Formula & Case & Method & Remark & Shortest bond from adsorbate O to surface Ta [Å] \\
\hline
adsorption of H$_{2}$O on Ta-terminated θ-TaN(0001) (bare) & intact molecule, surface coverage 1.12 nm^-2 & rev-vdW-DF2 & the surface is metastable, as it has a lower form; at best metastable, as a reacted form is lower in r2SCAN+rVV10 & 2.26 \\